Simulation summary

Compound, System, Method, Remark, Energy relative to the polar phase [meV per 8-atom cell]
an NbOI2-type monolayer of NbOBr2, "at +4% biaxial strain, in a form with no polar shift, on the polar form's lattice", r2SCAN meta-GGA, not checked against measurements, 398.96
an NbOI2-type monolayer of NbOCl2, "at +4% strain along the metal-oxygen chain axis with the other axis held, in a form with the cell's two metals shifted opposite ways, on the polar form's lattice", DFT-LDA, not checked against measurements, 20.58